Calculations on MoAu5 [No. 189] with HISS yield a lowest optical phonon at the zone centre (negative if imaginary) of 48.86 cm⁻¹.
With PET-OMat-S (machine-learned potential), we obtain for PdCu2Ag [No. 123] a lowest optical phonon at the zone centre (negative if imaginary) of 104.6 cm⁻¹.
With EAM (force field), we obtain for Ti4PtNiAl6 [No. 44] a lowest optical phonon at the zone centre (negative if imaginary) of 60.10 cm⁻¹.
Calculations on MnPtNi2 [No. 123] with PBEsol yield a lowest optical phonon at the zone centre (negative if imaginary) of 161.2 cm⁻¹.
With PET-OMat-S (machine-learned potential), we obtain for Rb2K2ZnP2 [R-3m] a lowest optical phonon at the zone centre (negative if imaginary) of 44.54 cm⁻¹.
With MACE-MPA-0+D3(BJ) (machine-learned potential), we obtain for CuSiBiS [No. 160] a lowest optical phonon at the zone centre (negative if imaginary) of 44.79 cm⁻¹.
With PET-OMat-S (machine-learned potential), we obtain for Ta2W3Nb2 [R-3m] a lowest optical phonon at the zone centre (negative if imaginary) of 110.9 cm⁻¹.
Calculations on Ti3MoGa2 [No. 65] with PBEsol yield a lowest optical phonon at the zone centre (negative if imaginary) of 99.46 cm⁻¹.
With PET-OMAD-S (machine-learned potential), we obtain for Pt4AgPdGe2 [Cm] a lowest optical phonon at the zone centre (negative if imaginary) of 44.12 cm⁻¹.
With SevenNet-l3i5 (machine-learned potential), we obtain for ZnGeH6 [No. 148] a lowest optical phonon at the zone centre (negative if imaginary) of 106.8 cm⁻¹.
With PET-MAD-S 1.6 (machine-learned potential), we obtain for TaNb2VN4 [No. 25] (at 6 GPa) a lowest optical phonon at the zone centre (negative if imaginary) of 177.4 cm⁻¹.
Calculations on TaAu6Sb [No. 123] with MACE-MPA-0 (machine-learned potential) yield a lowest optical phonon at the zone centre (negative if imaginary) of 18.48 cm⁻¹.
Calculations on CHN [I4mm] (at 4 GPa) with PET-OMAD-S+D3(BJ) (machine-learned potential) yield a lowest optical phonon at the zone centre (negative if imaginary) of 287.3 cm⁻¹.
With PBEsol, we obtain for MnPtCoSn [No. 216] a lowest optical phonon at the zone centre (negative if imaginary) of 131.9 cm⁻¹.
Calculations on PuRh3 [Pm-3m] (+3.6% biaxial strain in the (111) plane) with r2SCAN yield a lowest optical phonon at the zone centre (negative if imaginary) of 86.14 cm⁻¹.
Calculations on Ti5Al6 [No. 65] with MACE-MPA-0 (machine-learned potential) yield a lowest optical phonon at the zone centre (negative if imaginary) of 54.68 cm⁻¹.
With PBEsol, we obtain for LiAg3HfTe4 [No. 215] a lowest optical phonon at the zone centre (negative if imaginary) of 35.84 cm⁻¹, a mean electronic relative permittivity of 7.409, a long-wavelength refractive index (mean over directions) of 2.722 and a birefringence (extraordinary less ordinary index) of 0.000.
With MACE-MPA-0+D3(BJ) (machine-learned potential), we obtain for C19H15NO6S4 [No. 2] (at 0.5 GPa) a lowest optical phonon at the zone centre (negative if imaginary) of 35.45 cm⁻¹.
Calculations on Na2TcFCl5 [No. 107] with SevenNet-0 (machine-learned potential) (remark: doubtful: it relaxed to a cell whose proportions differ from the given one's by over 8%) yield a lowest optical phonon at the zone centre (negative if imaginary) of -61.06 cm⁻¹.
With PET-OMat-S (machine-learned potential), we obtain for TiCoNiZn [F-43m] a lowest optical phonon at the zone centre (negative if imaginary) of 184.8 cm⁻¹.
Calculations on Hf3FeIr2 [No. 123] with PET-OMat-S (machine-learned potential) yield a lowest optical phonon at the zone centre (negative if imaginary) of 60.39 cm⁻¹.
Calculations on ZrB2C [No. 166] (on the lattice of UB2C) with r2SCAN yield a lowest optical phonon at the zone centre (negative if imaginary) of -90.44 cm⁻¹.
With MACE-MPA-0 (machine-learned potential), we obtain for NaBiZr2O6 [C2/m] a lowest optical phonon at the zone centre (negative if imaginary) of -36.35 cm⁻¹.
With PET-MAD-S 1.6 (machine-learned potential), we obtain for Mg2Ga6N [No. 225] a lowest optical phonon at the zone centre (negative if imaginary) of -186.1 cm⁻¹.
With PBEsol, we obtain for Zn2SbFe3O8 [No. 166] a lowest optical phonon at the zone centre (negative if imaginary) of 114.5 cm⁻¹.
Calculations on ordered In2S0.5Te2.5 [No. 12] with MACE-MPA-0 (machine-learned potential) yield a lowest optical phonon at the zone centre (negative if imaginary) of -50.28 cm⁻¹.
Calculations on Ga5AlN2P4 [P3m1] with PET-MAD-S 1.6 (machine-learned potential) yield a lowest optical phonon at the zone centre (negative if imaginary) of 54.67 cm⁻¹.
With MACE-MPA-0 (machine-learned potential), we obtain for Ba2IrZnSe6 [No. 225] a lowest optical phonon at the zone centre (negative if imaginary) of -75.34 cm⁻¹.
Calculations on Ti2MnFeIr2Al2 [No. 115] with rVV10 yield a lowest optical phonon at the zone centre (negative if imaginary) of 121.3 cm⁻¹.
Calculations on Co2NiPt2 [No. 160] with PET-OMat-S (machine-learned potential) yield a lowest optical phonon at the zone centre (negative if imaginary) of 97.62 cm⁻¹.
Calculations on Cu2HgSiSe4 [No. 121] with PBEsol yield a lowest optical phonon at the zone centre (negative if imaginary) of 34.38 cm⁻¹.
With MACE-MPA-0 (machine-learned potential), we obtain for URhGa5 [P4/mmm] a lowest optical phonon at the zone centre (negative if imaginary) of 99.02 cm⁻¹.